DFT results

Task: estimate the rVV10 result for trigonal H2AsPZrO6 (space group #156) (remark: doubtful: the cell and its end members may not have kept one structure).
Answer: energy of mixing ΔE_mix (reference states: H2P2ZrO6 and H2As2ZrO6, both in space group P-3m1) 2.838 meV per atom